Calculated properties

wurtzite gallium nitride in P63mc, Fe_{Ga}–As_{N} pair, charge -1, spin 2, about C1 symmetry, nucleus: Ga with 4 N at 1.90 to 1.96 Å, 3.23 Å from the atom with the most spin | r2SCAN on HSE06 geometries | nuclear quadrupole coupling constant (NQCC) of gallium-69: -12.4 MHz | Voronoi atomic spin population ρ: 0.008 electrons